[DFT (PBE)] Cr2KTe2 [I4/mmm]: density = 4.81 g/cm³, cohesive energy = 3.09 eV/atom, states at Fermi level = 0.63 per eV per atom